## GaAlSb2 in P-4m2, substitutional strontium impurity at the gallium site, alloy with ordered site occupancies
DD-RSH-CAM results
shortest Sr–Sb bond length, q = 0: 3.06 Å
Sr dopant offset from the lattice site at q = 0: 0.91 Å
shortest Sr–Sb bond length, q = -1: 3.08 Å
Sr dopant offset from the lattice site at q = -1: 1.02 Å